DFT results

When antiperovskite Ca3OSn in Pm-3m, cubic is calculated with rMS-RPBEl, the energy of formation is -1.5 eV per atom.